Simulation summary

BaMg2O3 in Cmc21, (310) surface
functional: r²SCAN
surface formation energy: 1.10 J/m2

Ruddlesden-Popper SrNdCoO4(110) slab in I4mm, No. 107
functional: r²SCAN
remark: about 0.6 eV less on a face of like energy; 4f levels left out
χ (semilocal DFT): 4.44 eV
ionisation potential from a semi-local functional: 4.98 eV

CoSb16Si15Te48 in R3, No. 146
functional: r²SCAN+rVV10
average volume per atom: 32.1 A^3/atom

Sc2Cu17 in P63/mmc
functional: r²SCAN
net magnetization: 0.00 μB per atom

CsYZnTe3(010) slab in Cmcm, No. 63
functional: r²SCAN+rVV10
surface formation energy: 0.31 J/m2

Sr8Y3Cu8FeNb4O32 in Imm2, No. 44
functional: r²SCAN+U
average volume per atom: 12.3 A^3/atom

Mg3Al2(210) slab in P4_132, No. 213
functional: r²SCAN
electron work function: 3.85 eV

lithium zinc orthogermanate in Pc, No. 7
functional: r²SCAN+rVV10
depth of the in-gap state of the self-trapped hole: 1.22 eV
energy gain upon hole self-trapping: 0.45 eV

Y4CuTe3 in R-3m, No. 166, neutral Cu vacancy, Cu-rich growth conditions
functional: r²SCAN+rVV10
energy of formation: 0.50 eV

Mg2IrCu3 in R-3m, (11-23) surface
functional: r²SCAN
electron work function: 4.15 eV

Ag3SF(11-20) slab in R3, No. 146
functional: r²SCAN
surface formation energy: 0.23 J/m2

Sn7RuO16 in R-3, No. 148
functional: r²SCANh
net magnetization: 0.00 μB per atom